BEEF-vdW gives trigonal CoPdNi (P3m1) (remark: doubtful: it includes the strain energy of another functional's geometry) a formation energy of 0.09 eV per atom.
PBEsol predicts that tetragonal BeCu₂SiTe₄ (I4̄2m) has a formation energy of -0.10 eV per atom.
r2SCAN+rVV10 gives orthorhombic VCl₂I (Cmcm) a formation energy of -1.42 eV per atom.
PET-OMAD-S (machine-learned potential) gives monoclinic ScTi₇Mo₂Al₆ (C2) a formation energy of -0.34 eV per atom.
r2SCAN gives hexagonal BaGa (P6₃/mmc) a formation energy of -0.38 eV per atom.
r2SCAN+D3(BJ) gives hexagonal Ti₆Bi₂P (P6̄2m) a formation energy of -0.60 eV per atom.
WC predicts that IrPt2PdSi4 (Pm) (remark: doubtful: it includes the strain energy of another functional's geometry) has a formation energy of -0.70 eV per atom.
HSE06 predicts that monoclinic Zr₆N₅O (C2/m) has a formation energy of -1.96 eV per atom.
HSE06 predicts that tetragonal Co₂AgAl₃ (P4/mmm) (remark: doubtful: it includes the strain energy of another functional's geometry) has a formation energy of -0.29 eV per atom.
TM predicts that triclinic KAgReBr₃Cl₃ (P1) (remark: doubtful: it includes the strain energy of another functional's geometry) has a formation energy of -0.85 eV per atom.
HSE06+D3(BJ) predicts that AsP2S6 (P-31m) (remark: doubtful: it includes the strain energy of another functional's geometry) has a formation energy of -0.10 eV per atom.
PET-OMat-S (machine-learned potential) predicts that hexagonal YRhIn (P6̄2m) has a formation energy of -0.75 eV per atom.
MACE-MPA-0 (machine-learned potential) predicts that monoclinic Hg₂As₃Br (C2/c) has a formation energy of -0.17 eV per atom.
LDA gives tetragonal Co₄Pt₄Ni (I4/mmm) (remark: doubtful: it includes the strain energy of another functional's geometry) a formation energy of -0.03 eV per atom.
r2SCAN predicts that Zr2Au2In (P42/mnm) has a formation energy of -0.62 eV per atom.
rev-vdW-DF2 gives Pd2CuAl3 (P4/mmm) (remark: doubtful: it includes the strain energy of another functional's geometry) a formation energy of -0.65 eV per atom.